HSE06 run on MgTaO2N (P-1, #2) finished: theoretical minimum direct band gap = 4.43 eV, ρ = 7.41 g/cm3, formation energy ΔEcp relative to the most competing phases = 79 meV per atom
r2SCAN+U run on LiMnFeCl6 (C2) finished: maximum local magnetic moment = 4.41 μB, magnetization = 0.00 T, ferromagnetic stabilization energy relative to the lowest competing magnetic order = -87 meV per magnetic atom
r²SCAN run on Li2NiSb (F-43m, #216) finished: ρ = 5.67 g/cm3, formation energy ΔEcp relative to the most competing phases = 63 meV per atom, cohesive energy per atom = 3.06 eV/atom, Fermi-level density of states = 0.39 per eV per atom
r2SCAN+rVV10 run on Cs5I4Br (P4/m, #83) finished: ρ = 4.61 g/cm3, formation energy ΔEcp relative to the most competing phases = 6 meV per atom, cohesive energy per atom = 2.97 eV/atom